gas-phase reaction AlCl3(NMe3) → AlCl3 + NMe3; CCSD(T)//PBE0-D3(BJ); bond-breaking enthalpy at 298 K: 184.8 kJ mol⁻¹
F atom adsorbed on Rh(111) at an O precoverage of 11.9 nm⁻², 1.01 nm² cell; rev-vdW-DF2 (remark: this method missed its lab check on clean surfaces); adsorption energy E_ads (negative = bound): -3.24 eV; coverage-induced change in adsorption energy from the clean surface (positive if weaker): 0.53 eV